Simulation summary

Compound  Space group  Method  Perceptual lightness L*  Colour parameter a*  Color parameter b*  CIELAB chroma C*
rhombohedral Y2Ni3Ru  R-3m, #166  DFT-r2SCAN  81  1  2  2
triclinic KLiAg2Cl6  P1, #1  r2SCAN+rVV10  55  3  20  20
tetragonal Ta8Mo  I4/mmm, #139  DFT-r2SCAN  72  3  -2  3
hexagonal Te2Se  P6_3/mmc, #194  r2SCAN+rVV10  92  0.00  2  2
tetragonal SrTe3  P4/mmm, #123  r2SCAN+rVV10  94  -3  19  19
tetragonal CaMg2Pd2  I4/mmm, #139  DFT-r2SCAN  86  2  9  10
Ta6Zn7  R-3m  DFT-r2SCAN  78  1  4  4
CeNi9Si4  I4/mcm  DFT-r2SCAN  77  0.00  7  7
orthorhombic erbium monosilicide  Pnma, #62  DFT-r2SCAN  72  -1  -3  3
orthorhombic Y2Rh2CuSi3  Amm2, #38  DFT-r2SCAN  75  1  11  11
cubic Co2NbIn  Fm-3m, #225  DFT-r2SCAN  83  1  0.00  1
cubic Ba3Pd4In4  I-43m, #217  DFT-r2SCAN  74  -4  0.00  4